Simulation summary

Calculations on the (100) surface of BaMgAuGa2 in Imm2 (4.5 Å film) with r2SCAN yield a mean distance to the closest neighbouring atom of 2.731 Å, a z$_{max}$ − z$_{min}$ of the slab's atomic positions of 3.749 Å and a smallest interatomic separation of 2.529 Å.
With r2SCAN, we obtain for the (0 0 1) face of theta-CuGa$_2$ (11.5 Å slab) a mean distance to the closest neighbouring atom of 2.595 Å, a z$_{max}$ − z$_{min}$ of the slab's atomic positions of 9.364 Å and a smallest interatomic separation of 2.538 Å.
With HSE06, we obtain for the (0 1 0) face of double perovskite Ca$_2$AlTaO$_6$ (8.1 Å slab) a mean distance to the closest neighbouring atom of 1.949 Å, a z$_{max}$ − z$_{min}$ of the slab's atomic positions of 7.369 Å and a smallest interatomic separation of 1.752 Å.
Calculations on the (11$\bar{2}$0) face of BaReF$_6$ in R$\bar{3}$m, rhombohedral (7.5 Å slab) with HSE06 yield a mean distance to the closest neighbouring atom of 2.050 Å, a z$_{max}$ − z$_{min}$ of the slab's atomic positions of 6.450 Å and a smallest interatomic separation of 1.929 Å.
Calculations on the (1 1 0) face of Nb$_2$Co$_2$GaSb in I$\bar{4}$2d, tetragonal (4.1 Å slab) with r2SCAN yield a mean distance to the closest neighbouring atom of 2.330 Å, a z$_{max}$ − z$_{min}$ of the slab's atomic positions of 2.780 Å and a smallest interatomic separation of 2.224 Å.
Calculations on the (1 0 1) face of tetragonal AgTaO$_3$ (4.8 Å slab) with HSE06 yield a mean distance to the closest neighbouring atom of 1.952 Å, a z$_{max}$ − z$_{min}$ of the slab's atomic positions of 5.063 Å and a smallest interatomic separation of 1.791 Å.
With PBEsol, we obtain for the (11$\bar{2}$0) face of CsAgSnCl$_6$ in P312, trigonal (10.2 Å slab) a mean distance to the closest neighbouring atom of 2.502 Å, a z$_{max}$ − z$_{min}$ of the slab's atomic positions of 10.50 Å and a smallest interatomic separation of 2.322 Å.
Calculations on the (0 1 0) face of B$_5$PAs$_2$Sb$_2$ in Imm2, orthorhombic (6.9 Å slab) with r2SCAN yield a mean distance to the closest neighbouring atom of 2.053 Å, a z$_{max}$ − z$_{min}$ of the slab's atomic positions of 6.262 Å and a smallest interatomic separation of 1.888 Å.